| Compound | Case | Theory | Remark | Binding energy (positive if bound) relative to interstitial H 5.3 Å into the amorphous HfO2 (Fermi level at mid-gap of monolayer WSe2) [eV] |
|---|---|---|---|---|
| an O vacancy with added H near the interface of amorphous HfO2 on monolayer WSe2 | 2.0 Å into the amorphous HfO2 from interface 1 | HSE06+D3(BJ) | one site in one model; the defect moves or rebonds away from this site; includes a wider rearrangement of the stack; a lower structure may be missing; the passivant doesn't stay bonded at the defect; binding against interstitial H probably comes from the glass's unlike sites, not an attraction; a nearby site is lower; a lower state of another sort isn't counted; an unsure charge correction; not checked against measurements | 0.47 |